adsorbate-free amorphous HfO2, etch step SOCl2(g) → Cl (on 1 Hf) + SOCl (on 1 Hf and 1 O), with the surface's O-Hf formed, and Hf-O parted (SOCl2 breaking its S-Cl bond), 1.19 nm^2 surface supercell / transition-state theory on rev-vdW-DF2//r2SCAN+rVV10 (remark: not checked against measurements; one patch of a glass that a learned potential made) / log10 of the pseudo-first-order rate constant in s⁻¹ per free site, from the gas at 1 Torr and 600 °C 4.4 / log10 of the rate coefficient in s⁻¹ for crossing the activation barrier from the adsorbed state, 25 °C 5.8 / log10 of the rate coefficient in s⁻¹ for crossing the activation barrier from the adsorbed state, 250 °C 8.4 / log10 of the rate coefficient in s⁻¹ for crossing the activation barrier from the adsorbed state, 600 °C 9.9
α-cristobalite SiO2(101) with 4.9 single silanols per nm², band of the O-H stretch of OH bonded to Si (one mode per cell) at the reacting site after the step O-HfI3* + H2S → O-HfI2(SH)* + HI (earlier: HfI4 binds at O-H and loses I as HI), 1.6 nm² cell / r2SCAN+rVV10 (remark: the product may have lower forms) / mean bond distance of the stretching bonds 0.962 Å / k∥ (Cartesian, interatomic, along the bond) 49.8 eV/Å²